Calculated properties

NiPd4Pt8Al (space group Amm2), (117) surface
functional: r2SCAN
remark: on the second side of (117), with the saddle 0.21 eV below the gas
ΔE‡_diss from H₂O(g) (r²SCAN): 0.00 eV

monoclinic Cu₂GaS₃ (space group #9), (31-1) surface plane
functional: r2SCAN
remark: on the second side of (31−1), with the saddle 0.39 eV below the gas
ΔE‡_diss from H₂O(g) (r²SCAN): 0.00 eV

monoclinic W₂Re (space group #12), (001) surface plane
functional: r2SCAN
remark: on (001), next to Re
ΔE‡_diss from H₂O(g) (r²SCAN): 0.05 eV
r2SCAN activation energy for dissociation of adsorbed H₂O: 0.64 eV
H₂O dissociation TS energy (r2SCAN): 0.05 eV
dissociative chemisorption energy of H₂O with fragments on neighbouring sites at the r²SCAN level: -1.62 eV

cubic Ir₄Zn₃Ga (space group #229), (110) surface plane
functional: r2SCAN
remark: on the IrZn side of (110), next to Ir
ΔE‡_diss from H₂O(g) (r²SCAN): 0.23 eV
r2SCAN activation energy for dissociation of adsorbed H₂O: 0.57 eV
H₂O dissociation TS energy (r2SCAN): 0.23 eV

hexagonal Ru₃Ir (space group #194), (0001) surface plane
functional: r2SCAN
remark: on (0001), O next to Ru, H to Ir
ΔE‡_diss from H₂O(g) (r²SCAN): 0.22 eV
r2SCAN activation energy for dissociation of adsorbed H₂O: 0.77 eV
H₂O dissociation TS energy (r2SCAN): 0.22 eV
dissociative chemisorption energy of H₂O with fragments on neighbouring sites at the r²SCAN level: -1.19 eV

CaNi5Pt42 (space group P-6m2), (0001) surface
functional: r2SCAN
remark: on the CaPt3 side of (0001), with the saddle 0.28 eV below the gas
ΔE‡_diss from H₂O(g) (r²SCAN): 0.00 eV

orthorhombic TcCu₄₈Ge₇ (space group #25), (001) surface plane
functional: r2SCAN
remark: on the TcCu4Ge2 side of (001), next to Tc
ΔE‡_diss from H₂O(g) (r²SCAN): 0.58 eV
r2SCAN activation energy for dissociation of adsorbed H₂O: 1.04 eV
H₂O dissociation TS energy (r2SCAN): 0.58 eV

tetragonal Ni₂Pt₉CuZn₃Al (space group #123), (101) surface plane
functional: r2SCAN
remark: on the NiPt5ZnAl side of (101), with the saddle 0.17 eV below the gas
ΔE‡_diss from H₂O(g) (r²SCAN): 0.00 eV

orthorhombic bilayer calcium ruthenate (Ca₃Ru₂O₇) (space group #36), (100) surface plane
functional: r2SCAN
remark: on (100), with the saddle 0.95 eV below the gas
ΔE‡_diss from H₂O(g) (r²SCAN): 0.00 eV